| Compound | Symmetry | System | Method | Remark | Result |
|---|---|---|---|---|---|
| majindeite (Mo<sub>3</sub>Mg<sub>2</sub>O<sub>8</sub>) | - | Hf-on-Mg substitution (6-fold site), 1 out of 4 | SOGGA | doubtful: a label or description may not fit the structure that was computed | calculated largest gap near E<sub>F</sub> 0.679 eV; calculated ε(lowest unoccupied) − ε(highest occupied) 0.000 eV |
| AlCuAg | P2<sub>1</sub>/m, no. 11 | (010) surface plane, 8.8 Å slab | PBEsol | - | specific surface energy 1.12 J/m2 |
| Al<sub>3</sub>Ru<sub>6</sub>TaTi<sub>2</sub> | P-3m1, no. 164 | (10-10) surface plane, 3.7 Å slab | vdW-DF2 | doubtful: it includes the strain energy of another functional's geometry | specific surface energy 2.12 J/m2 |
| LuTeH | P-6m2, no. 187 | (11-20) surface plane, 3.9 Å slab | HSE06 | - | calculated energy gap 1.54 eV |
| Na2ThAs2 | P-3m1 | neutral Th vacancy, 45-atom cell, from the pure elements | r2SCAN | - | defect formation enthalpy ΔH<sub>f</sub> 8.09 eV |
| InAgSe<sub>2</sub> | R-3m, no. 166 | Cu-on-Ag substitution, 1 out of 7 | HSE06 | - | DOS within ~0.4 eV of E<sub>F</sub> 0.253 states/eV per atom |
| Ge<sub>2</sub>SnF<sub>8</sub> | C2/m, no. 12 | 2D slab, 3-layer stack | rVV10 | - | hole conductivity effective mass (directional harmonic mean) 2.095 m0 |
| Cu<sub>4</sub>Y<sub>3</sub>Si<sub>2</sub> | C2/m, no. 12 | (110) surface plane, 7.6 Å slab | LDA | - | work function 4.08 eV |
| Pt<sub>3</sub>Ti<sub>4</sub>ZrSi<sub>8</sub> | Pm, no. 6 | Pd-on-Pt substitution (site 2 of 3), 1 out of 6 | LDA | - | DOS within ~0.4 eV of E<sub>F</sub> 0.534 states/eV per atom |
| ordered ScTe<sub>0.375</sub>Se<sub>0.625</sub> | Imm2, no. 44 | - | r2SCAN | - | ΔE<sub>f</sub> -1.60 eV per atom |
| Co<sub>2</sub>RhLa<sub>6</sub> | P-31m, no. 162 | - | r2SCAN+rVV10+SOC | - | DOS within ~0.4 eV of E<sub>F</sub> 0.882 states/eV per atom |
| wurtzite-derived MgGeN<sub>2</sub> | - | Pt-on-Mg substitution, 1 out of 8 | HSE06 | - | cell parameter a 5.478 Å; unit cell dimension b 6.741 Å; c-axis length 5.097 Å; average bond length at the dopant site (4 nearest neighbors) 2.221 Å; volume change per atom 0.562 % |
| TaAs<sub>2</sub> | I4/mmm, no. 139 | (101) surface plane, 9.5 Å slab | optB88-vdW | doubtful: it includes the strain energy of another functional's geometry | specific surface energy 0.64 J/m2 |
| IrLaCa<sub>2</sub> | Pnma, no. 62 | (100) surface plane, 11.3 Å slab | HSE12s | - | work function 2.97 eV |
| SnIn<sub>3</sub> | Pm-3m, no. 221 | (111) surface plane, 10.8 Å slab | LDA (VWN) | doubtful: it includes the strain energy of another functional's geometry | specific surface energy 0.48 J/m2 |
| Cu<sub>2</sub>Zr<sub>6</sub>PN | C2/m, no. 12 | - | r2SCAN | - | calculated energy gap 0.00 eV |
| ZrAuCu | P-6m2 | Zn substituting for Cu, 1 in 12 | HSE06 | doubtful: it includes the strain energy of another functional's geometry | substitutional energy -0.46 eV |
| VOBr<sub>2</sub> | Immm, no. 71 | 2D slab, 2-layer stack | HISS | doubtful: this k-mesh is coarse for a metal | EA 6.15 eV |
| davemaoite (CaSiO<sub>3</sub>) | Pm-3m, no. 221 | Fe-on-Si substitution, 1 out of 8 | PBEsol+U+SOC | doubtful: the moment doesn't fit the electron count, so bands are partly filled on this k-mesh | net spin magnetization integrated over the cell 5.275 μ_B; maximum atom-resolved spin moment 4.325 μ_B; maximum absolute m<sub>orb</sub> over all atomic sites 0.011 μ_B |
| Tl<sub>5</sub>LaS<sub>4</sub> | C2/m, no. 12 | (100) surface plane, 16.6 Å slab | OFR2 | - | EA 3.49 eV |
| TaPt2Ni | Pmmn | - | r2SCAN | - | DOS within ~0.4 eV of E<sub>F</sub> 0.529 states/eV per atom |
| SrPb4Se4S | Immm | - | HSE06 | - | V/N 29.1 Å³ per atom |
| Al<sub>9</sub>CaSr<sub>4</sub> | R-3m, no. 166 | neutral Ca-on-Sr antisite (14-fold site), 28 atoms per supercell, pure elements as reference | MACE-MPA-0 (machine-learned potential) | - | defect formation enthalpy ΔH<sub>f</sub> -0.09 eV |
| AlRh<sub>4</sub> | I4/m, no. 87 | - | PBEsol | - | single-crystal elastic constant C33 357.6 GPa; single-crystal elastic constant C44 157.7 GPa; Poisson's ratio (Voigt–Reuss–Hill average) 0.299 |